Computed values

- hexagonal GaN (P63mc) with Zr substituting for 6.25% of the Ga atoms (2.7×10²¹ cm⁻³), periodic array of neutral dopants, at the undoped r2SCAN lattice, no spin-orbit coupling: TASK on r2SCAN geometries (remark: the same calculation in HSE06 missed its lab check; the mass is rough, as the band is strongly mixed; dopant states pin the Fermi level, so the carrier count is an estimate) optical effective mass of the electrons 0.509 m_e, unscreened plasma energy 2.08 eV
- cubic BN (F-43m) with Se on 3.12% of the N sites (2.7×10²¹ cm⁻³), periodic array of neutral dopants, at the undoped r2SCAN lattice, no spin-orbit coupling: TASK on r2SCAN geometries (remark: the same calculation in HSE06 missed its lab check) optical effective mass of the electrons 0.426 m_e, unscreened plasma energy 2.93 eV
- InGaZnO4 (R3m) with Sb on 25% of the Zn sites (3.1×10²¹ cm⁻³), crystal with Ga and Zn in separate layers, periodic array of neutral dopants, at the undoped r2SCAN lattice, site symmetry 1, no spin-orbit coupling: DFT (r2SCAN) (remark: the same calculation in HSE06 missed its lab check; the host is distorted throughout the cell; another form is close in energy, and other methods may prefer it) optical effective mass of the electrons 0.792 m_e, unscreened plasma energy 2.31 eV
- In2O3:Nb (Ia-3, [Nb] = 4.8×10²⁰ cm⁻³, 1.56% of In sites), periodic array of neutral dopants, site beside 6 O, at the undoped r2SCAN lattice, site symmetry 2, no spin-orbit coupling: LAK on r2SCAN geometries (remark: the same calculation in HSE06 missed its lab check) optical effective mass of the electrons 0.401 m_e, unscreened plasma energy 1.81 eV
- CdTe (F-43m) with Cl replacing 6.25% of the Te atoms (9.0×10²⁰ cm⁻³), periodic array of neutral dopants, at the undoped r2SCAN+rVV10 lattice, no spin-orbit coupling: DFT (r2SCAN) (remark: the same calculation in HSE06 missed its lab check; the mass is rough, as the band is strongly mixed; the sampled k-points may miss some valleys) optical effective mass of the electrons 0.382 m_e, unscreened plasma energy 1.81 eV